Simulation summary

crystal; symmetry; method; result
trigonal Mn4Ta2O9; #165; Boltzmann equation in the hybrid HSE06; "share of the lattice thermal conductivity that is tunnelling between modes at 300 K by the Boltzmann equation in HSE06 14.61 %; mean width of the phonons, as a share of their frequency, in HSE06 at 300 K 3.4 %"
dolomite-type MgSn(BO3)2; -; Boltzmann equation in the hybrid HSE06; "share of the lattice thermal conductivity that is tunnelling between modes at 300 K by the Boltzmann equation in HSE06 1.81 %; ratio of the best direction's lattice thermal conductivity to the worst's at 300 K by the Boltzmann equation in HSE06 1.48; lattice thermal conductivity in its worst direction at 300 K by the Boltzmann equation in HSE06 10.73 W/(m K); mean width of the phonons, as a share of their frequency, in HSE06 at 300 K 0.9 %; mean lattice thermal conductivity at 300 K by the Boltzmann equation in HSE06 14.20 W/(m K)"